Relaxed structures from a DFT study of the reaction Rh(PF3)* → Rh* + PF3* on Rh(111) precovered with 6.0 P per nm²

They can include metastable forms and reference structures, such as a clean host or a free molecule. Learned potentials proposed many of the starting structures, and made any amorphous part.

A slab (P6Rh64), relaxed in rev-vdW-DF2 with the first 32 atoms held:
70
Lattice="10.7803 0 0 -5.3901 9.336 0 0 0 25" pbc="T T F"
Rh 0 1.556 6
Rh 2.695 1.556 6
Rh 5.39 1.556 6
Rh 8.085 1.556 6
Rh -1.347 3.89 6
Rh 1.347 3.89 6
Rh 4.043 3.89 6
Rh 6.738 3.89 6
Rh -2.695 6.224 6
Rh 0 6.224 6
Rh 2.695 6.224 6
Rh 5.39 6.224 6
Rh -4.043 8.558 6
Rh -1.348 8.558 6
Rh 1.348 8.558 6
Rh 4.043 8.558 6
Rh 1.347 0.778 8.2
Rh 4.043 0.778 8.2
Rh 6.738 0.778 8.2
Rh 9.433 0.778 8.2
Rh 0 3.112 8.2
Rh 2.695 3.112 8.2
Rh 5.39 3.112 8.2
Rh 8.085 3.112 8.2
Rh -1.347 5.446 8.2
Rh 1.347 5.446 8.2
Rh 4.043 5.446 8.2
Rh 6.738 5.446 8.2
Rh -2.695 7.78 8.2
Rh 0 7.78 8.2
Rh 2.695 7.78 8.2
Rh 5.39 7.78 8.2
Rh -1.346 6.996 10.347
Rh 2.695 0.009 10.369
Rh 8.086 0.001 10.35
Rh -1.348 2.338 10.393
Rh 1.328 2.338 10.371
Rh 4.046 2.317 10.373
Rh 6.744 2.335 10.357
Rh 0.01 4.663 10.374
Rh 2.708 4.681 10.368
Rh 5.379 4.664 10.369
Rh 8.077 4.671 10.351
Rh -4.035 7.006 10.351
Rh 1.342 7.008 10.359
Rh 4.044 7.001 10.398
Rh -0.004 9.334 10.397
Rh 5.387 9.33 10.358
Rh -2.701 6.227 12.528
Rh 8.073 1.531 12.595
Rh 2.714 1.583 12.604
Rh -1.362 3.923 12.62
Rh 1.346 3.86 12.599
Rh 4.008 3.906 12.601
Rh 6.76 3.932 12.606
Rh -0.059 6.233 12.607
Rh 5.418 6.215 12.621
Rh -4.023 8.514 12.603
Rh -1.37 8.543 12.616
Rh 1.37 8.569 12.602
Rh 4.019 8.579 12.593
Rh 0.004 1.569 12.729
Rh 5.373 1.558 12.723
Rh 2.694 6.217 12.736
P 3.905 0.708 14.283
P 6.872 2.425 14.253
P -0.01 3.267 14.284
P 4.162 5.378 14.286
P 1.19 7.077 14.257
P 5.396 9.166 14.252
